Calculated properties

Compound & System & Theory & Remark & Result \\
\hline
amorphous In-Zn oxide (In:Zn = 5:1) & O atom (bonded to 4 In; 3.49 Å from the defect) at an O vacancy (charge 0; the missing O was bonded to 1 In and 2 Zn; nearest metals Zn at 1.6 Å, Zn at 1.6 Å, In at 1.8 Å, In at 3.1 Å and In at 3.6 Å) & DFT-r2SCAN & such values missed their lab check; a learned potential made the glass & ¹⁷O quadrupole coupling C_Q (eQV_zz/h) 2.93 MHz; EFG asymmetry parameter η 0.69 \\
an Al vacancy near the interface of pseudomorphic Al0.5Ga0.5N on GaN(0001) & 1.0 Å into the Al0.5Ga0.5N from interface 2, the N face, (000-1), of GaN against Al0.5Ga0.5N, at a site bonded to 4 N & DFT-HSE06 & one site in one model; a metastable level; the defect moves or rebonds away from this site; a broken-symmetry spin state; this method missed its lab check; includes rebonding & ε_vert(+2→+1) − E_VBM(GaN) 2.69 eV; lattice relaxation energy following the vertical +2 → +1 transition 2.02 eV; mass-weighted displacement ΔQ between charge states +2 and +1 11.0 amu^½ Å \\
a 6-layer stack of WSe2 in AbA BcB CaC BcB CaC AbA stacking & sites lettered from the bottom, anions in capitals & r²SCAN+rVV10 & - & cell parameter a (kept at the isolated-layer value) 3.303 Å; ΔV (top vacuum − bottom vacuum) -145.7 mV; P_2D (out of plane, positive upward) -1.29 pC/m \\
Al-doped wurtzite CdSe (P6₃mc) with Al on 2.78% of the Cd sites (4.9×10²⁰ cm⁻³) & periodic array of neutral dopants, at the undoped r2SCAN+rVV10 lattice, no spin-orbit coupling & TASK on r²SCAN geometries & the same calculation in HSE06 missed its lab check & optical effective mass along the c axis (undoped host, rigid bands, same electron concentration) 0.311 mₑ; basal-plane (⊥ c) electron conductivity mass of the pristine host under equivalent rigid-band n-type doping 0.357 mₑ \\
shorted MIM structure with TiC(001) plates and a (001)-oriented P4mm PbZr0.5Ti0.5O3 insulator & 17 cation planes thick, ending in (Zr,Ti)O2, ordered alloy, rock-salt TiC strained to fit the film, abrupt single-domain model & PBEsol with a finer k-mesh on r²SCAN+rVV10 geometries & the same calculation in HSE06 missed its lab check; the electrode is strained by up to 7.7%; carriers spilled into the film in r2SCAN+rVV10, so barriers and fields reflect a pinned band edge, not the interface & electron Schottky barrier height with polarization pointing away from the interface 0.91 eV; n-type Schottky barrier with polarisation pointing towards the interface -0.15 eV; p-type Schottky barrier with polarisation pointing away from the interface 1.50 eV; EF − EV at the interface that the polarisation points towards 2.56 eV \\
PtF6(ads) → PtF5(ads) + F(ads) on Si-terminated PtSi(011), axes b < a < c, at an Cl precoverage of 5.7 nm⁻² & 1.58 nm² cell & r²SCAN+rVV10//rev-vdW-DF2 & the same calculation in rev-vdW-DF2 missed its lab check on clean surfaces' barriers; the surface itself rearranges; the layer rearranges into a higher form than its reference, and a lower one may exist; an adsorbed state may be short-lived; no saddle, as the path falls straight to the products; further bonds break past the saddle & energy of the highest point on the proposed path relative to the adsorbed reactant 0.05 eV \\
amorphous In-Ga-Zn-O (In:Ga:Zn = 2:1:3) & Ga atom (bonded to 4 O at 1.82 to 1.89 Å), defect-free, quenched sample 6 & r²SCAN with semicore states & such values missed their lab check; a learned potential made the glass & nuclear quadrupole coupling constant C_Q of ⁷¹Ga 15.7 MHz \\
Mo(110)(2×1)-O at half-monolayer coverage, threefold-hollow sites & one impact of a neutral 15 eV Ar atom, incident along the normal, aimed at a point 0.1 Å from the highest atom, which is O, on a line that passes 0.10 Å from O 1.1 Å above the top and 1.65 Å from Mo at the top, slab at 0 K, depths below the host's highest atom, negative above it & r²SCAN molecular dynamics & one trajectory, not a mean & projectile's kinetic energy 1.3 fs into the simulation 15.02 eV; projectile's kinetic energy 8.9 fs into the simulation 14.87 eV; projectile's kinetic energy 16.7 fs into the simulation 13.37 eV; projectile's kinetic energy 25.7 fs into the simulation 6.30 eV; projectile's kinetic energy 27.9 fs into the simulation 4.37 eV; projectile's kinetic energy 55.3 fs into the simulation 0.16 eV \\
InSb & Br on the Sb site (Br(Sb)) & r²SCAN+rVV10 with HSE06 band edges & this method missed its lab check & highest thermodynamically stable charge state 2 e; q_min (lowest stable charge state) 0.00 e \\
the reaction Al(CH3CH(CH2)CH3)3* → Al(CH3CH(CH2)CH3)2* + CH3CH(CH2)CH3* on Al/Ni-terminated NiAl(110) precovered with 1.2 acac per nm² & 1.64 nm² cell, acac: acetylacetonate & RPBE//rev-vdW-DF2 & the saddle has no imaginary mode on a rigid slab; the top lies below the separated reactants or products & saddle-point energy with respect to the gaseous reactant 1.24 eV \\
amorphous indium zinc oxide with an atomic In:Zn ratio of 2:1 & In atom (bonded to 5 O; 3.93 Å from the defect) at an O vacancy (charge +2; the missing O was bonded to 3 In and 1 Zn; nearest metals Zn at 2.0 Å, In at 2.4 Å, In at 2.5 Å, In at 2.6 Å and In at 3.3 Å) & DFT-r2SCAN & not checked against measurements; a learned potential made the glass; without the cell's charged background, about 0.2 eV higher per unit of positive charge; with the core hole its sign may differ & In 1s XPS binding energy shift (initial-state approximation) referenced to the mean of all In sites in the defect-free film 0.06 eV; defect-induced initial-state shift in the In 1s binding energy of the same atom 0.20 eV \\
gas-phase O + Al(C2H5)3 abstraction product complex before dissociation into Al(C2H4)(C2H5)2 and OH & triplet & PW6B95-D3(BJ)//ωB97X-D3(BJ) & not checked against measurements & enthalpy relative to the separated reactants at 298 K -296.8 kJ mol⁻¹ \\
amorphous indium gallium oxide with an atomic In:Ga ratio of 1:2 & O atom (of a hydroxyl; neighbours Ga at 1.97 Å (which has 5 O), Ga at 1.99 Å (6 O); H at 0.970 Å; 0.97 Å from the defect) at interstitial H (charge +1; as a hydroxyl; nearest metals Ga at 2.5 Å, Ga at 2.5 Å, Ga at 2.7 Å, Ga at 3.3 Å and Ga at 3.5 Å), 1 eV broadening, energy scale calibrated to ZnO's measured peak & r²SCAN with a full core hole & such values missed their lab check; a learned potential made the glass & O K-edge absorption threshold (taken at a cross-section of 0.25 Mb) 534.18 eV; normalized first moment of the O K-edge XAS spectrum over 528–548 eV 539.62 eV; E_peak (O K-edge XAS, peak 1 of 2) 536.2 eV; absorption peak position E_peak at the O K edge (peak 2 of 2) 541.0 eV \\
Ni(111) whose terrace holds 1.2 Br atoms per nm² & etch step *NiBr + *Br → NiBr2(g) (the Ni is an adatom, and takes Br from the terrace), 0.83 nm² cell & transition-state theory on RPBE//r²SCAN+rVV10 & not checked against measurements; a higher saddle may lie on the way; the products lie above the transition state & log10(k/s⁻¹) for barrier crossing at 25 °C 11.5; log10(k/s⁻¹) for barrier crossing at 250 °C 12.0; log10(k/s⁻¹) for barrier crossing at 600 °C 12.2 \\
amorphous gallium zinc oxide with an atomic Ga:Zn ratio of 5:1 & Ga atom (with a share of the trapped electrons; neighbours O at 1.86, 1.94 and 1.94 Å; nearest metal Ga at 2.54 Å; 4.01 Å from the defect) at interstitial H (charge -1; as a hydroxyl; nearest metals Ga at 2.3 Å, Ga at 2.3 Å, Zn at 3.0 Å, Ga at 3.0 Å and Ga at 3.1 Å) & HSE06 on r²SCAN geometries & such values missed their lab check; a learned potential made the glass; the structure isn't a minimum in HSE06; metals trap two of the electrons & nuclear quadrupole coupling constant C_Q of ⁷¹Ga -25.5 MHz; EFG asymmetry parameter η 0.53 \\
α-quartz SiO2(10-10) with 7.6 vicinal silanols per nm² & O atom (bonded to O and Si of the surface) of adsorbed atomic O, coverage 0.76 per nm² & r²SCAN ΔSCF on r²SCAN+rVV10 geometries & not checked against measurements; at best metastable, as a reacted form is lower; a bond of the surface opens & initial-state part of BE(O 1s) − BE(1s of O bonded to 2 H in H2O gas) 2.24 eV \\